First-principles data

SevenNet-0 (machine-learned potential) gives K2BiO3F (I4mm) a bulk modulus of 45 GPa.